Calculations on (CH3)2NNH2 adsorbed on Ru(0001) precovered with 2.9 tmm per nm² (1.02 nm² cell, tmm: trimethylenemethane) with rev-vdW-DF2 (remark: this method missed its lab check on clean surfaces) yield an adsorption energy (negative if bound) of -0.55 eV and a change in adsorption energy from the clean surface (positive if weaker) of 1.26 eV.

With RPBE//rev-vdW-DF2, we obtain for Mo(PF3)6 adsorbed on PF3-precovered Mo(110) with 1.7 PF3 per nm² (1.75 nm² cell) (remark: the same calculation in rev-vdW-DF2 missed its lab check on clean surfaces) an adsorption energy (negative if bound) of 0.32 eV and a change in adsorption energy from the clean surface (positive if weaker) of -0.05 eV.

With HSE06-D3//r2SCAN+rVV10, we obtain for O2 adsorbed on fluorinated wurtzite ZnO(0001), with 5.6 bridging F per nm² (coverage 0.92 per nm², intact) (remark: not checked against measurements; the slab has an unscreened polarization field) an adsorption energy (negative if bound) of -0.13 eV.

With rev-vdW-DF2, we obtain for atomic F adsorbed on Si-terminated C54-TiSi2(111) precovered with 15.4 F per nm² (1.36 nm² cell) (remark: this method missed its lab check on clean surfaces; the surface itself rearranges; the layer rearranges into a lower form than its reference; an adsorbed state may be short-lived; the layer has a lower arrangement that the search missed; may include a further rebuilding of the surface) an adsorption energy (negative if bound) of -5.20 eV.

Calculations on SiMe4 adsorbed on bare rutile SnO2(110) (coverage 0.78 per nm², intact) with r2SCAN+rVV10 (remark: not checked against measurements; depends on the slab's thickness) yield an adsorption energy (negative if bound) of -1.17 eV.

With HSE06-D3//r2SCAN+rVV10, we obtain for SiMe3Cl adsorbed on GaN(10-10), with one F on each top Ga and one H on each top N (coverage 1.01 per nm², intact) (remark: not checked against measurements; at best metastable, as a reacted form is lower in r2SCAN+rVV10) an adsorption energy (negative if bound) of -0.72 eV.

Calculations on SiH3N(CH3)2 on a NiSi(010) surface terminated by both Ni and Si atoms (indexed with b < a < c) with rev-vdW-DF2 (remark: this method missed its lab check; some starts fell apart, so it may be short-lived) yield an adsorption energy (negative if bound) of -1.71 eV and a formation energy (against CH4(g), NH3(g), SiH4(g) and H2(g)) of -0.09 eV.

With vdW-DF2, we obtain for ZrCl4 adsorbate on a clean ZrN(100) substrate (coverage 0.73 per nm², intact) (remark: the same calculation in r2SCAN+rVV10 missed its lab check) an adsorption energy (negative if bound) of -4.11 eV.